Simulation summary

- anatase TiO2 with 1 In for Ti and 1 Ta for Ti in 16 formula units, lowest arrangement found, stress-free: HSE06 on r²SCAN+rVV10 geometries (remark: the same calculation in r2SCAN+rVV10 missed its lab check; the rutile cell can't hold a distortion that may lower it; these methods wrongly put other TiO2 phases below rutile) ΔE vs. rutile -73.1 meV per formula unit
- β-Si$_3$N$_4$, V$_{N}$-H$_{i}$ complex, N sublattice position coordinated by 3 Si atoms, mean separation 1.74 Å, total spin magnetization 1 μB (charge state -1), 0 μB (charge state -2), metastable state of the -1 defect: DD-r²SCAN (remark: one charge is never the lowest (negative U); such barriers missed their lab check, and real ones can be far lower) classical barrier for electron capture at charge state -1 (configuration-coordinate diagram) 0.80 eV, nonradiative electron capture barrier in the Marcus approximation, charge state -1 before capture 0.81 eV, ΔE$_b$ for h⁺ capture (Marcus), initial charge state -2 1.92 eV
- Ga-doped anatase TiO$_2$ (3 Ga substituting for Ti and 1 interstitial Ga per 16 formula units), lowest-energy config. found, stress σ = 0, s.g. P1, ideal anatase axes a ≤ b: r²SCAN+rVV10 (remark: this method missed its lab check; the cell is polar, so this may be a frozen ferroelectric's response) soft-mode fraction of the ionic dielectric tensor component ε$_{ion}$,bb 0.11, Δε$_{soft}$/ε$_{ion}$ along c 0.11
- a regular Si-O bond near the interface of HfO2 on Si(001), 0.1 Å into the Si from interface 2, the lower (001) face of Si against HfO2, total charge 0, reaction: Si-O + H2 → Si-H + H-O: r2SCAN (remark: one path at one site in one model; the products have a lower arrangement; not checked against measurements) reverse activation energy 0.66 eV, energy of the final state relative to the initial state 1.64 eV
- gaseous WBr6, name: tungsten hexabromide: G0W0@ωB97X-D3(BJ)//ωB97X-D3(BJ) (remark: not checked against measurements) binding energy of occupied level 7 counted down from the HOMO, degenerate levels counted once 14.5 eV, binding energy of occupied level 8 counted down from the HOMO, degenerate levels counted once 24.1 eV, binding energy of occupied level 9 counted down from the HOMO, degenerate levels counted once 24.9 eV
- the reaction ZrCpCl3* + Al(CH3)2* → ZrCpCl2* + Al(CH3)2Cl* on Al-terminated D023-ZrAl3(110): rev-vdW-DF2 (remark: the barrier may be too low, as DFT didn't follow the whole path) Zr–Cl distance in the transition state, breaking bond 3.45 Å, Cl···Al distance in the TS geometry (bond making) 3.01 Å, magnitude of the imaginary frequency at the transition state in the rigid-slab approximation 62 1/cm, Bader charge on the adsorbate in the transition state (net) -1.70 e, ZPE correction to E$_a$,fwd 0.00 eV
- atomic oxygen adsorbed on the Si–Ti-terminated (0001) surface of Ti$_5$Si$_3$, 10.4 O/nm² adlayer (5 per cell), weakest-bound atom in its most stable position, in the presence of the other adatoms: rev-vdW-DF2 (remark: metastable, as a structure with one of the layer's atoms under the surface lies lower) maximum host-atom displacement induced by all O atoms in the cell 0.37 Å, O-induced host strain energy (supercell total for all O atoms) 0.92 eV
- [VO(C$_2$HO$_4$)(C$_2$H$_2$O$_4$)(OH)(H$_2$O)$_2$]⁺(aq), distorted octahedral, singlet, ligand bound by 2 carboxyl O, protonated at carboxyl O ×3; ligand, in any protonation state: oxalate: ωB97M-V/SMD//B3LYP-D4 with no outer waters HOMO level -11.055 eV, LUMO energy level (E$_{LUMO}$, potentially a diffuse state) -1.697 eV, implicit-solvent free energy of solvation -354.1 kJ mol⁻¹, dipole moment in the center-of-mass frame 14.11 D
- SiO$_2$(101) surface (α-cristobalite) bearing 4.9 OH/nm² as single silanols, reaction O-Hf(C5H5)(NMe2)2* + MeOH → O-Hf(C5H5)(NMe2)(OMe)* + HNMe2 (co-reactant's ligand exchange; following O-H* + HfCp(NMe2)3 → O-Hf(C5H5)(NMe2)2* + HNMe2; the grafted Hf is bonded to one O of the surface), lateral cell area of 1.63 nm²: transition-state theory on rev-vdW-DF2//r²SCAN+rVV10 (remark: r2SCAN+rVV10 missed its lab check on barriers; a higher saddle may lie on the way; a lower path may exist) log10 k$_{ads}$→TS (k in s⁻¹) at 300 °C 9.0, log10 k$_{ads}$→TS (k in s⁻¹) at 400 °C 9.6
- reaction Pt(CH3)2(cod)* → Pt(CH3)(cod)* + CH3* on Pt(111), cod: 1,5-cyclooctadiene: r²SCAN+rVV10//rev-vdW-DF2 (remark: the same calculation in rev-vdW-DF2 missed its lab check; it probably has a faster way to split) forward activation barrier from the adsorbed reactant 0.59 eV, transition-state energy relative to the gas-phase reactant -2.08 eV
- amorphous InGaZnO_x (In/Ga/Zn molar ratio 2/1/2), Zn atom (bonded to 3 O; to 4 O without the defect; 1.77 Å from the defect) at an O vacancy with one H 3.5 Å away (charge -1; as H on metal; the missing O was bonded to 2 In and 1 Zn; the metals nearest to the vacant site are In at 1.6 Å, Zn at 1.7 Å, Zn at 1.8 Å, In at 3.6 Å and Zn at 4.0 Å): r2SCAN (remark: such values missed their lab check; a learned potential made the glass; metals trap two of the electrons, and in HSE06 such forms are almost never as stable as charge +1) ⁶⁷Zn quadrupolar coupling constant C_Q 10.7 MHz, quadrupolar asymmetry parameter η$_Q$ 0.59
- theta-Al$_2$O$_3$, Ga$_{Al}$-N$_{O}$ complex, lowest-energy structure taken separately for each charge: HSE06 (remark: its two charges lie on unlike sites or axes; not checked against measurements) acceptor level (−1/0) above E$_v$ 2.61 eV, pressure coefficient of the (0/-1) transition level relative to the valence band maximum 7 meV/GPa, pressure derivative of the (0/-1) level depth below the conduction-band minimum 38 meV/GPa
- 3C-SiC [F-43m], Al$_{Si}$-H$_{i}$ complex, 3C polytype, charge 0, Cs symmetry, local vibrational mode: the highest of 3, mainly a stretch of C-H: RPBE at r²SCAN's lattice (remark: rough, as the stretch pulls hard on its neighbours) harmonic frequency ω 2719 1/cm
- monoclinic HfO$_2$, Ni$_{i}$, spin magnetic moments of 0 and 1 μB in charge states +2 and +1, respectively: HSE06 (remark: a lower electronic state was found; such values missed their lab check) emission linewidth at 0 K for electron capture by the +2 charge state 0.64 eV
- InP [F-43m], ordered alloy formed by replacing 1 out of every 8 P atoms with C, charge-neutral In$_8$P$_7$C cell with F-43m symmetry, sheared on the (111) plane in the [11-2] direction, remaining stresses relaxed to zero: HSE06 on r²SCAN geometries (remark: not checked against measurements; earlier instabilities weren't tested) ideal shear strength (estimated at the r2SCAN peak strain) 4.69 GPa
- NiCl$_2$(10-14), ligand transfer Cl* + Sn(acac)2 → acac* + SnCl(acac), which hands acac to a top Ni atom (originally bonded to 5 Cl), A = 1.44 nm² per surface cell: rev-vdW-DF2//r²SCAN+rVV10 (remark: not checked against measurements) overall reaction energy, separated reactants to separated products -0.20 eV